First-principles data

At the transition-state theory on optB88-vdW//r2SCAN+rVV10 (no better than guessing on published processes) level, the initial uptake of bis(cyclopentadienyl)ruthenium with no inhibitor on bare Ru(0001) vs. bare amorphous Al₂O₃ (at 10 Pa precursor) (remark: r2SCAN+rVV10 missed its lab check on sticking probabilities; first steps on ideal surfaces, not a film's selectivity; one patch of a glass that a learned potential made; the limits are for a further step that takes 1 s or no time; this approach missed its lab check on selectivity; uptake on Ru(0001) may be too high; uptake on bare Al2O3 may be too low) shows a lower limit of log10 of the uptake rate on Ru(0001) over that on bare Al₂O₃ at 150 °C of 0.0, a lower limit of log10 of the uptake rate on Ru(0001) over that on bare Al₂O₃ at 250 °C of 15.1, a lower limit of log10 of the uptake rate on Ru(0001) over that on bare Al₂O₃ at 350 °C of 13.2, an upper limit of log10 of the uptake rate on Ru(0001) over that on bare Al₂O₃ at 150 °C of 20.6, an upper limit of log10 of the uptake rate on Ru(0001) over that on bare Al₂O₃ at 250 °C of 19.9 and an upper limit of log10 of the uptake rate on Ru(0001) over that on bare Al₂O₃ at 350 °C of 19.4.